DFT results

PET-MAD-S 1.6 (machine-learned potential) predicts that Ca2AgAs in Fm-3m has a shear modulus (Hill average) of 23.00 GPa, a Young's modulus (Hill average) of 58.70 GPa, an elastic constant C11 of 88.90 GPa, an elastic constant C12 of 21.16 GPa, an elastic constant C44 of 17.66 GPa and a Poisson's ratio (Hill average) of 0.276.

TPSS predicts that Ta4Rh3 in P6/mmm has a density of states within about 0.2 eV of the Fermi level of 0.767 states/eV per atom.